First-principles data

compound; case; theory; ²⁷Al quadrupolar coupling constant [MHz]; spin density integrated over the atom's Voronoi cell [electrons]
2H-aluminum nitride; Be substituting for Al, charge 0, spin 1/2, about C3v symmetry, nucleus: Al with 4 N at 1.88 to 1.91 Å, 3.75 Å from the atom with the most spin, mean of 6 alike; PBEsol on HSE06 geometries; 2.52; 0.000